formula; space group; functional; mean atomic volume [A^3/atom]
Co10AgPd3; Pm; EAM (force field); 12.6